Calculated properties

the reaction Al(N(CH3)2)2* + ZrCl4* → Al(N(CH3)2)2Cl* + ZrCl3* on Al-terminated D023-ZrAl3(110) | optB88-vdW//rev-vdW-DF2 (remark: the same calculation in rev-vdW-DF2 missed its lab check) | activation barrier from the separately adsorbed reactants 0.67 eV
the reaction Ru(cymene)(chd)* + O* → Ru(chd)* + cyclo[C(CH(CH3)2)CHCHC(CH3)(O)CHCH]* on Ru(10-15) precovered with 5.9 O per nm², 1.69 nm² cell, chd: 1,3-cyclohexadiene, cymene: p-cymene | RPBE//rev-vdW-DF2 (remark: the layer rearranges into a higher form than its reference, and a lower one may exist; an adsorbate's ring lies on the surface, and has nearly left its metal; an adsorbed state may be short-lived; it may split as it lands; the search may have missed a lower arrangement of the layer; an earlier saddle may be higher) | activation barrier from the separately adsorbed reactants 1.93 eV
the reaction MoCp(CO)2(NO)* + H* → Mo(CO)2(NO)* + CpH* on Mo(321) precovered with 10.8 H per nm², 1.67 nm² cell | rev-vdW-DF2 (remark: this method missed its lab check on clean surfaces' barriers; an adsorbed state may be short-lived; the layer rearranges into a higher form than its reference, and a lower one may exist; only an estimate, as no saddle converged; further bonds break past the saddle) | activation barrier from the separately adsorbed reactants 2.75 eV
reaction Ir(MeCp)(cod)* + O* → Ir(cyclo[CH2CH2CHCHCH2CHCHCH])(MeCp)* + OH* on Ir(100), cod: 1,5-cyclooctadiene | optB88-vdW//rev-vdW-DF2 (remark: the same calculation in rev-vdW-DF2 missed its lab check) | activation barrier from the separately adsorbed reactants 1.06 eV